{"compound": "methyl-functionalized amorphous SiO2 (model of SiOCH) with 2.8 Si-CH3/nm² and 1.4 OH/nm²", "system": "reaction O-H* + Ru(EtCp)(dmpd) → O-Ru(EtCp)* + Hdmpd (Ru(EtCp)(dmpd) = (2,4-dimethylpentadienyl)(ethylcyclopentadienyl)ruthenium) at a full inhibitor layer of acetic acid (bound by AcOH + OH* → C2H3O2* + H2O; 0.7 per nm²), 1.45 nm² cell, gas at 10 Pa", "method": "transition-state theory on rev-vdW-DF2//r2SCAN+rVV10", "remark": "not checked against measurements; one patch of a glass that a learned potential made; the slab may have a lower form; the top may be a constrained point on the way into the layer; with estimated vibrations", "Arrhenius activation energy referenced to the adsorbed state at 250 °C [eV]": 1.52, "log k (base 10, k in s⁻¹) for the surface reaction from the adsorbed state at 250 °C": -1.5, "log10 of the rate constant of the reverse reaction in s⁻¹ at 250 °C": 8.0, "log10 of the fraction of impinging molecules that react at 250 °C": -16.4}
{"compound": "clean W(110) surface", "system": "reaction Hf(OiPr)4 → C12H27HfO4* + H* (by C-H scission; Hf(OiPr)4 = tetraisopropoxohafnium), 1.48 nm² cell, gas at 10 Pa", "method": "transition-state theory on rev-vdW-DF2//r2SCAN+rVV10", "remark": "this method missed its lab check on sticking probabilities; with estimated vibrations", "Arrhenius activation energy referenced to the adsorbed state at 250 °C [eV]": 0.50, "log k (base 10, k in s⁻¹) for the surface reaction from the adsorbed state at 250 °C": 7.9, "log10 of the rate constant of the reverse reaction in s⁻¹ at 250 °C": 2.3, "log10 of the fraction of impinging molecules that react at 250 °C": 0.0}
{"compound": "amorphous HfO2 with 6.7 OH/nm²", "system": "reaction O-H* + Hf(NMe2)4 → O-Hf(NMe2)3* + HNMe2 (Hf(NMe2)4 = tetrakis(dimethylamido)hafnium) at a full inhibitor layer of hexamethyldisilazane (bound by SiMe3(NHSiMe3) + H* → SiC3H9* + SiC3H11N; 2.5 per nm²), 1.19 nm² cell, gas at 10 Pa", "method": "transition-state theory on optB88-vdW//r2SCAN+rVV10", "remark": "not checked against measurements; one patch of a glass that a learned potential made; the top may be a constrained point on the way into the layer; with estimated vibrations", "Arrhenius activation energy referenced to the adsorbed state at 250 °C [eV]": 1.39, "log k (base 10, k in s⁻¹) for the surface reaction from the adsorbed state at 250 °C": -3.6, "log10 of the fraction of impinging molecules that react at 250 °C": -13.4}
{"compound": "hydroxylated ZrO2(-111) in the monoclinic phase, with 4.5 bridging OH/nm²", "system": "reaction O-H* + Ru(tmm)(CO)3 → O-Ru(CO)3(tmm·H)* (Ru(tmm)(CO)3 = tricarbonyl(trimethylenemethane)ruthenium), 1.33 nm² cell, gas at 10 Pa", "method": "transition-state theory on r2SCAN+rVV10", "remark": "this method missed its lab check on sticking probabilities; a lower path may exist; with estimated vibrations", "Arrhenius activation energy referenced to the adsorbed state at 250 °C [eV]": 0.96, "log10 of the first-order pre-exponential factor for reaction of the adsorbed species in s⁻¹ at 250 °C": 13.1, "log k (base 10, k in s⁻¹) for the surface reaction from the adsorbed state at 250 °C": 3.8, "log10 of the rate constant of the reverse reaction in s⁻¹ at 250 °C": 5.1, "log10 of the gross forward rate per site in s⁻¹ at 250 °C, not corrected for the reverse reaction": -3.0}
{"compound": "a-Si3N4 with 4.3 NH2/nm² and 4.3 NH/nm²", "system": "reaction N-H* + Ru(EtCp)2 → N-Ru(EtCp)* + EtCpH (Ru(EtCp)2 = bis(ethylcyclopentadienyl)ruthenium) at a full inhibitor layer of trichloro(propyl)silane (bound by Si(nPr)Cl3 + H* → SiC3H7Cl2* + HCl; 2.6 per nm²), less one molecule per cell,, 1.16 nm² cell, gas at 10 Pa", "method": "transition-state theory on optB88-vdW//r2SCAN+rVV10", "remark": "not checked against measurements; its edge-sharing tetrahedra may be unusually reactive; one patch of a glass that a learned potential made; the slab has a lower form; with estimated vibrations", "Arrhenius activation energy referenced to the adsorbed state at 250 °C [eV]": 3.48, "log k (base 10, k in s⁻¹) for the surface reaction from the adsorbed state at 250 °C": -20.6, "log10 of the rate constant of the reverse reaction in s⁻¹ at 250 °C": 6.0, "log10 of the fraction of impinging molecules that react at 250 °C": -30.4}
{"compound": "clean Cu(111) surface", "system": "reaction [C6H3N3]H* + RuO4 → [C6H3N3]ORuO2(OH)* at a full inhibitor layer of benzotriazole (bound by benzotriazole → C6H4N3* + ½ H2; 4.7 per nm²), 1.48 nm² cell, gas at 10 Pa", "method": "transition-state theory on r2SCAN+rVV10", "remark": "not checked against measurements; from a constrained structure, not a true saddle; the adsorbed precursor is ionized, so this holds only at about one per cell; with estimated vibrations", "Arrhenius activation energy referenced to the adsorbed state at 250 °C [eV]": 0.76, "log10 of the first-order pre-exponential factor for reaction of the adsorbed species in s⁻¹ at 250 °C": 12.3, "log k (base 10, k in s⁻¹) for the surface reaction from the adsorbed state at 250 °C": 5.0}
{"compound": "AlN(0001) with three NH2 and one NH3 per four surface Al atoms", "system": "reaction NH2* + BuSH → SBu* + NH3 (BuSH = butanethiol), 1.00 nm² cell, gas at 10 Pa", "method": "transition-state theory on optB88-vdW//r2SCAN+rVV10", "remark": "r2SCAN+rVV10 missed its lab check on sticking probabilities; the polar slab has an unscreened field; the saddle may be that of another motion", "Arrhenius activation energy referenced to the adsorbed state at 250 °C [eV]": 1.96, "log k (base 10, k in s⁻¹) for the surface reaction from the adsorbed state at 250 °C": -5.9, "log10 of the rate constant of the reverse reaction in s⁻¹ at 250 °C": -2.1, "log10 of the fraction of impinging molecules that react at 250 °C": -17.6}
{"compound": "pristine TiN(100)", "system": "reaction BuCHCH2 → C6H11* + H* (by C-H scission, on the surface's metal atoms; BuCHCH2 = 1-hexene), 1.16 nm² cell, gas at 10 Pa", "method": "transition-state theory on rev-vdW-DF2//r2SCAN+rVV10", "remark": "this method missed its lab check on sticking probabilities; crowded by its periodic images", "Arrhenius activation energy referenced to the adsorbed state at 250 °C [eV]": 1.20, "log k (base 10, k in s⁻¹) for the surface reaction from the adsorbed state at 250 °C": 1.2}
{"compound": "amorphous Ta2O5 with 4.7 OH/nm²", "system": "reaction O-H* + HfCl4 → O-HfCl3* + HCl at a full inhibitor layer of acetylacetone (enol) (bound by Hacac + OH* → C5H7O2* + H2O; 3.1 per nm²), less one molecule per cell,, 1.27 nm² cell, gas at 10 Pa", "method": "transition-state theory on optB88-vdW//r2SCAN+rVV10", "remark": "not checked against measurements; from a constrained structure, not a true saddle; one patch of a glass that a learned potential made; the slab has a lower form; with estimated vibrations", "Arrhenius activation energy referenced to the adsorbed state at 250 °C [eV]": 0.72, "log k (base 10, k in s⁻¹) for the surface reaction from the adsorbed state at 250 °C": 6.1, "log10 of the rate constant of the reverse reaction in s⁻¹ at 250 °C": 12.0, "log10 of the fraction of impinging molecules that react at 250 °C": 0.0}
{"compound": "model native oxide of Mo: a-MoO3, 4.1 OH nm⁻²", "system": "reaction O-H* + MoO2Cl2 → O-MoO2Cl* + HCl at a full inhibitor layer of 3-hexyne (bound by hexyne + H* → C6H11*; 2.7 per nm²), 1.46 nm² cell, gas at 10 Pa", "method": "transition-state theory on rev-vdW-DF2//r2SCAN+rVV10", "remark": "not checked against measurements; from a constrained structure, not a true saddle; one patch of a glass that a learned potential made; the products lie above the transition state; with estimated vibrations", "Arrhenius activation energy referenced to the adsorbed state at 400 °C [eV]": 0.82, "log k (base 10, k in s⁻¹) for the surface reaction from the adsorbed state at 400 °C": 7.1, "log10 of the fraction of impinging molecules that react at 400 °C": -7.2}
{"compound": "amorphous Al2O3 with 7.2 OH per nm²", "system": "reaction O-H* + Hf(NMe2)4 → O-Hf(NMe2)3* + HNMe2 (Hf(NMe2)4 = tetrakis(dimethylamido)hafnium) at a full inhibitor layer of acetylacetone (enol) (bound by Hacac + OH* → C5H7O2* + H2O; 3.6 per nm²), less one molecule per cell,, 1.11 nm² cell, gas at 10 Pa", "method": "transition-state theory on ωB97M-V//r2SCAN+rVV10", "remark": "not checked against measurements; an unconfirmed saddle; one patch of a glass that a learned potential made; the slab has a lower form; with estimated vibrations", "Arrhenius activation energy referenced to the adsorbed state at 250 °C [eV]": 1.17, "log k (base 10, k in s⁻¹) for the surface reaction from the adsorbed state at 250 °C": -3.7, "log10 of the rate constant of the reverse reaction in s⁻¹ at 250 °C": 9.3, "log10 of the fraction of impinging molecules that react at 250 °C": -14.6}
{"compound": "clean Ru(0001) surface", "system": "reaction HfCp(NMe2)3 → C11H22HfN3* + H* (by C-H scission; HfCp(NMe2)3 = (cyclopentadienyl)tris(dimethylamido)hafnium) at a full inhibitor layer of isopropanol (bound by iPrOH → C3H7O* + ½ H2; 3.8 per nm²), less one molecule per cell,, 1.57 nm² cell, gas at 10 Pa", "method": "transition-state theory on rev-vdW-DF2//r2SCAN+rVV10", "remark": "not checked against measurements; an unconfirmed saddle; the inhibitors move aside, over an unknown barrier; with estimated vibrations", "Arrhenius activation energy referenced to the adsorbed state at 250 °C [eV]": 0.58, "log k (base 10, k in s⁻¹) for the surface reaction from the adsorbed state at 250 °C": 7.5, "log10 of the rate constant of the reverse reaction in s⁻¹ at 250 °C": 6.2, "log10 of the fraction of impinging molecules that react at 250 °C": -5.0}
{"compound": "Cu2O(100) with 5.6×10¹⁴ cm⁻² bridging OH (copper native oxide model)", "system": "reaction O-H* + RuO4 → O-RuO3(OH)*, 1.43 nm² cell, gas at 10 Pa", "method": "transition-state theory on rev-vdW-DF2//r2SCAN+rVV10", "remark": "this method missed its lab check on sticking probabilities; a lower path may exist; a structure isn't fully relaxed; an electron probably moves on adsorption; its electronic state is in doubt; the path was followed in a higher electronic state", "Arrhenius activation energy referenced to the adsorbed state at 250 °C [eV]": 0.92, "log k (base 10, k in s⁻¹) for the surface reaction from the adsorbed state at 250 °C": 3.6, "log10 of the gross forward rate per site in s⁻¹ at 250 °C, not corrected for the reverse reaction": 3.5}
{"compound": "amorphous RuO2 film on Ru(0001) bearing 3.8 OH/nm² (model of the native oxide on Ru)", "system": "reaction [C4H9S]* + Ru(tmm)(CO)3 → [C4H9S]Ru(tmm)(CO)2* + CO (Ru(tmm)(CO)3 = tricarbonyl(trimethylenemethane)ruthenium) at a full inhibitor layer of butanethiol (bound by BuSH + OH* → C4H9S* + H2O; 3.8 per nm²), 1.57 nm² cell, gas at 10 Pa", "method": "transition-state theory on rev-vdW-DF2//r2SCAN+rVV10", "remark": "not checked against measurements; its electronic state is in doubt; one patch of a glass that a learned potential made; with estimated vibrations", "Arrhenius activation energy referenced to the adsorbed state at 250 °C [eV]": 1.90, "log k (base 10, k in s⁻¹) for the surface reaction from the adsorbed state at 250 °C": -5.8, "log10 of the rate constant of the reverse reaction in s⁻¹ at 250 °C": 12.2, "log10 of the fraction of impinging molecules that react at 250 °C": -19.4}
{"compound": "bare Mo(110)", "system": "reaction Mo(NtBu)2(NMe2)2 → Mo(NtBu)2(NMe2)* + NMe2* (Mo(NtBu)2(NMe2)2 = bis(tert-butylimido)bis(dimethylamido)molybdenum) at a full inhibitor layer of 3-hexyne (bound by hexyne → C6H9* + ½ H2; 3.3 per nm²), less one molecule per cell,, 1.54 nm² cell, gas at 10 Pa", "method": "transition-state theory on r2SCAN+rVV10", "remark": "not checked against measurements; from a constrained structure, not a true saddle; with estimated vibrations", "Arrhenius activation energy referenced to the adsorbed state at 250 °C [eV]": 2.53, "log10 of the first-order pre-exponential factor for reaction of the adsorbed species in s⁻¹ at 250 °C": 8.5, "log k (base 10, k in s⁻¹) for the surface reaction from the adsorbed state at 250 °C": -15.9, "log10 of the fraction of impinging molecules that react at 250 °C": -27.7}